Simulation summary

With r2SCAN+rVV10, we obtain for Tm2Hg (I4/mmm) (remark: 4f moments left out) a largest atomic moment of 0.27 μB, a magnetisation of 0.18 T, a size of the spin polarisation at Fermi level of 3 % and a lead of parallel spins over the best other order of 5 meV per magnetic atom.

Calculations on Ca3Ni2Zn2P4 (P-3m1) with r2SCAN (remark: the magnetic order is undecided) yield a largest atomic moment of 0.21 μB, a magnetisation of 0.03 T, a size of the spin polarisation at Fermi level of 38 % and a lead of parallel spins over the best other order of 3 meV per magnetic atom.

Calculations on Ba4Ir2O9 (P-3m1) with r2SCAN (remark: the magnetic order is undecided) yield a largest atomic moment of 0.80 μB, a magnetisation of 0.20 T, a size of the spin polarisation at Fermi level of 100 % and a lead of parallel spins over the best other order of 2 meV per magnetic atom.

With r2SCAN, we obtain for orthorhombic chrome carbide a largest atomic moment of 1.64 μB, a magnetisation of 0.00 T, a size of the spin polarisation at Fermi level of 0.00 % and a lead of parallel spins over the best other order of -50 meV per magnetic atom.

Calculations on WNi8 (I4/mmm) with r2SCAN+rVV10 yield a largest atomic moment of 0.32 μB, a magnetisation of 0.19 T, a size of the spin polarisation at Fermi level of 53 % and a lead of parallel spins over the best other order of 7 meV per magnetic atom.

Calculations on Ca2IrO4 (P-62m) with r2SCAN (remark: the magnetic order is undecided) yield a largest atomic moment of 0.45 μB, a magnetisation of 0.05 T, a size of the spin polarisation at Fermi level of 41 % and a lead of parallel spins over the best other order of -4 meV per magnetic atom.

Calculations on Ba2RhPd (P63/mmc) with rev-vdW-DF2 (remark: the magnetic order is undecided) yield a largest atomic moment of 0.03 μB, a magnetisation of 0.04 T and a size of the spin polarisation at Fermi level of 29 %.

With r2SCAN, we obtain for Y2Zr2N3 (R-3m) (remark: the magnetic order is undecided) a largest atomic moment of 0.15 μB, a magnetisation of 0.11 T, a size of the spin polarisation at Fermi level of 3 % and a lead of parallel spins over the best other order of 1 meV per magnetic atom.

Calculations on La2MnTiO6 (P21/c) with r2SCAN yield a largest atomic moment of 4.09 μB, a magnetisation of 0.00 T and a lead of parallel spins over the best other order of -9 meV per magnetic atom.

Calculations on BaDy2CoO5 (Immm) with r2SCAN+U (remark: 4f moments left out) yield a largest atomic moment of 2.44 μB, a magnetisation of 0.00 T and a lead of parallel spins over the best other order of -59 meV per magnetic atom.

With r2SCAN+U+rVV10, we obtain for Cu2(PO4)F (C2/c) a largest atomic moment of 0.78 μB, a magnetisation of 0.00 T and a lead of parallel spins over the best other order of -7 meV per magnetic atom.

Calculations on Y7Ru2Te2 (Imm2) with HSE06 (remark: the magnetic order is undecided) yield a largest atomic moment of 0.28 μB, a magnetisation of 0.06 T and a lead of parallel spins over the best other order of 4 meV per magnetic atom.

With r2SCAN, we obtain for Ti4Mn3Rh (Pmmm) a largest atomic moment of 1.55 μB, a magnetisation of 0.16 T and a size of the spin polarisation at Fermi level of 72 %.

With r2SCAN, we obtain for Ba4SnSb (I41/amd) a largest atomic moment of 0.05 μB, a magnetisation of 0.04 T and a size of the spin polarisation at Fermi level of 44 %.

Calculations on CaCoN (P42/mmc) with r2SCAN yield a largest atomic moment of 1.41 μB, a magnetisation of 0.00 T and a lead of parallel spins over the best other order of -249 meV per magnetic atom.

Calculations on Y3MgC (Pm-3m) with r2SCAN yield a largest atomic moment of 0.22 μB, a magnetisation of 0.10 T and a size of the spin polarisation at Fermi level of 55 %.

With r2SCAN, we obtain for Mn2B3 (Cmcm) (remark: the magnetic order is undecided) a largest atomic moment of 2.79 μB, a magnetisation of 0.00 T, a size of the spin polarisation at Fermi level of 0.00 % and a lead of parallel spins over the best other order of -4 meV per magnetic atom.

Calculations on Er2Ni3B6 (Cmmm) with r2SCAN (remark: 4f moments left out) yield a largest atomic moment of 0.28 μB, a magnetisation of 0.05 T, a size of the spin polarisation at Fermi level of 15 % and a lead of parallel spins over the best other order of 4 meV per magnetic atom.

Calculations on Ni2(TeO3)Cl2 (P21/m) with r2SCAN+U yield a largest atomic moment of 1.68 μB, a magnetisation of 0.00 T and a lead of parallel spins over the best other order of -15 meV per magnetic atom.

Calculations on CuGeF6 (P-1) with r2SCAN yield a largest atomic moment of 0.81 μB, a magnetisation of 0.00 T and a lead of parallel spins over the best other order of -1 meV per magnetic atom.

With r2SCAN, we obtain for Zr4Co7Ge6 (Im-3m) a largest atomic moment of 1.18 μB, a magnetisation of 0.05 T, a size of the spin polarisation at Fermi level of 94 % and a lead of parallel spins over the best other order of -14 meV per magnetic atom.

Calculations on ZnMnTe2 (P-4m2) with r2SCAN+rVV10 yield a largest atomic moment of 4.31 μB, a magnetisation of 0.00 T and a lead of parallel spins over the best other order of -79 meV per magnetic atom.

With r2SCAN+U, we obtain for CuV2(PO4)3 (R-3c) a largest atomic moment of 0.88 μB, a magnetisation of 0.00 T and a lead of parallel spins over the best other order of -2 meV per magnetic atom.

With r2SCAN, we obtain for Hf5VSi4 (P4/m) a largest atomic moment of 1.45 μB, a magnetisation of 0.00 T, a size of the spin polarisation at Fermi level of 0.00 % and a lead of parallel spins over the best other order of -76 meV per magnetic atom.